With HSE06-D3(BJ)//r2SCAN+rVV10, we obtain for dicarbonyl(cyclopentadienyl)(ethyl)ruthenium adsorbed on a full inhibitor layer of acetic acid (bound by AcOH + OH* → C2H3O2* + H2O; 0.7 per nm²) on methylated a-SiO₂ slab modeling SiOCH, bearing 2.8 Si-CH₃ groups and 1.4 OH groups per nm² (in-plane cell area 1.45 nm²) (remark: not checked against measurements; one patch of a glass that a learned potential made; the slab may have a lower form) a molecular E_ads, negative for exothermic adsorption of -0.67 eV. Calculations on tricarbonyl(trimethylenemethane)ruthenium adsorbed on a full inhibitor layer of butylamine (bound by BuNH2 → C4H11N*; 1.7 per nm²), less one molecule per cell, on amorphous Si₃N₄ surface with 4.3 NH₂ nm⁻² and 4.3 NH nm⁻² (in-plane cell area 1.16 nm²) with ωB97M-V//r2SCAN+rVV10 (remark: not checked against measurements; one patch of a glass that a learned potential made; the slab has a lower form) yield a molecular E_ads, negative for exothermic adsorption of -0.81 eV. With r2SCAN+rVV10, we obtain for triisobutylaluminium adsorbed on clean (110) surface of tungsten (in-plane cell area 1.48 nm²) a molecular E_ads, negative for exothermic adsorption of -3.10 eV. Calculations on HfCl4 adsorbed on a full inhibitor layer of pentanenitrile (bound by BuCN → C5H8N* + ½ H2; 2.5 per nm²), less one molecule per cell, on clean (0001) surface of ruthenium (in-plane cell area 1.57 nm²) with r2SCAN+rVV10 (remark: not checked against measurements) yield a molecular E_ads, negative for exothermic adsorption of -3.60 eV. With rev-vdW-DF2//r2SCAN+rVV10, we obtain for tricarbonyl(cycloheptatriene)molybdenum adsorbed on a full inhibitor layer of acetic acid (bound by AcOH + OH* → C2H3O2* + H2O; 5.4 per nm²) on a-Al₂O₃ with an OH site density of 7.2 sites/nm² (in-plane cell area 1.11 nm²) (remark: not checked against measurements; one patch of a glass that a learned potential made; the reference layer relaxed to a lower form; the slab has a lower form) a molecular E_ads, negative for exothermic adsorption of -0.59 eV. Calculations on tricarbonyl(trimethylenemethane)ruthenium adsorbed on a full inhibitor layer of pyridine (bound by pyridine → C5H4N* + ½ H2; 4.6 per nm²), less one molecule per cell, on clean (110) surface of molybdenum (in-plane cell area 1.54 nm²) with rev-vdW-DF2//r2SCAN+rVV10 (remark: not checked against measurements) yield a molecular E_ads, negative for exothermic adsorption of -0.44 eV. With optB88-vdW//r2SCAN+rVV10, we obtain for bis(hexafluoroacetylacetonato)copper adsorbed on clean (111) surface of copper (in-plane cell area 1.48 nm²) (remark: not checked against measurements; a lower, reacted state exists; the adsorbed molecule has a nearly broken bond) a molecular E_ads, negative for exothermic adsorption of -1.80 eV. With rev-vdW-DF2//r2SCAN+rVV10, we obtain for TiCl4 adsorbed on a full inhibitor layer of butanethiol (bound by BuSH → C4H9S* + ½ H2; 5.6 per nm²) on TiN (100), bare (in-plane cell area 1.78 nm²) (remark: not checked against measurements; the reference layer relaxed to a lower form) a molecular E_ads, negative for exothermic adsorption of -0.33 eV. With HSE06-D3(BJ)//r2SCAN+rVV10, we obtain for MoO2Cl2 adsorbed on a full inhibitor layer of butanethiol (bound by BuSH + OH* → C4H9S* + H2O; 3.1 per nm²) on a-Ta₂O₅ with an OH site density of 4.7 sites/nm² (in-plane cell area 1.27 nm²) (remark: not checked against measurements; includes a rearrangement of the surface; one patch of a glass that a learned potential made; the slab has a lower form) a molecular E_ads, negative for exothermic adsorption of -1.14 eV. With optB88-vdW//r2SCAN+rVV10, we obtain for tricarbonyl(trimethylenemethane)ruthenium adsorbed on a full inhibitor layer of (dimethylamino)trimethylsilane (bound by SiMe3(NMe2) + H* → SiC3H9* + C2H7N; 2.8 per nm²) on Cu native-oxide surrogate, Cu₂O(100) with 5.6 bridging OH per square nanometer (in-plane cell area 1.43 nm²) (remark: not checked against measurements) a molecular E_ads, negative for exothermic adsorption of -0.45 eV. With optB88-vdW//r2SCAN+rVV10, we obtain for butanethiol adsorbed on θ-TaN(0001), with a full layer of NH in the places of the next N (in-plane cell area 0.89 nm²) (remark: not checked against measurements; a structure isn't fully relaxed; its electronic state is in doubt) a molecular E_ads, negative for exothermic adsorption of -0.68 eV. With HSE06-D3(BJ)//r2SCAN+rVV10, we obtain for bis(2,4-dimethylpentadienyl)ruthenium adsorbed on AlN(0001) with 0.75 ML NH₂ + 0.25 ML NH₃ on the surface Al atoms (in-plane cell area 1.00 nm²) (remark: not checked against measurements; the polar slab has an unscreened field) a molecular E_ads, negative for exothermic adsorption of -0.73 eV. Calculations on TiCl4 adsorbed on a full inhibitor layer of acetic acid (bound by AcOH + OH* → C2H3O2* + H2O; 4.1 per nm²), less one molecule per cell, on a-TiO₂ with an OH site density of 4.1 sites/nm² (in-plane cell area 1.46 nm²) with ωB97M-V//r2SCAN+rVV10 (remark: not checked against measurements; one patch of a glass that a learned potential made) yield a molecular E_ads, negative for exothermic adsorption of -0.83 eV. With r2SCAN+rVV10, we obtain for PCl3 adsorbed on clean Si(100)-p(2×2) with buckled dimers (in-plane cell area 1.18 nm²) a molecular E_ads, negative for exothermic adsorption of -1.09 eV. With HSE06-D3(BJ)//r2SCAN+rVV10, we obtain for tetrakis(dimethylamido)hafnium adsorbed on model native oxide of W: a-WO₃, 4.1 OH nm⁻² (in-plane cell area 1.46 nm²) (remark: not checked against measurements; one patch of a glass that a learned potential made) a molecular E_ads, negative for exothermic adsorption of -1.67 eV. With r2SCAN+rVV10, we obtain for bis(ethylcyclopentadienyl)ruthenium adsorbed on a full inhibitor layer of butylphosphonic acid (bound by BuPO3H2 + OH* → PC4H10O3* + H2O; 3.3 per nm²), less one molecule per cell, on a-HfO₂ with an OH site density of 6.7 sites/nm² (in-plane cell area 1.19 nm²) (remark: not checked against measurements; one patch of a glass that a learned potential made) a molecular E_ads, negative for exothermic adsorption of -1.30 eV.